First-principles data

crystal & case & method & remark & lowest segregation energy, referenced to a substitutional site in bulk Cu (negative values favour segregation) [eV] \\
\hline
Cl at the Σ13 symmetric tilt grain boundary of fcc Cu with boundary plane (320) and tilt axis [001] & area per solute atom of 0.69 nm² & RPBE & the same calculation in r2SCAN missed its lab check & -0.85 \\